β-CrPO4 [Cmcm], spins alternating (001) planes by WC → magnetic moment 0.00 μB per atom
monoclinic In4AlN3Sb2 [Cm, No. 8] by r2SCAN+SOC → density of states within about 0.2 eV of the Fermi level 0.139 states/eV per atom